First-principles data

crystal, space group, case, theory, result
(110) AlAs surface, -, -, RPBE, "E_ads(H) from RPBE 0.80 eV; OH adsorption energy using the revised PBE functional of Hammer, Hansen and Nørskov -0.20 eV; ΔE(*H) − ΔE(*OH) (GGA-RPBE) 1.00 eV"
MnCoGe, Pnma, "neutral Co vacancy, Co-rich", r²SCAN, energy of formation 0.89 eV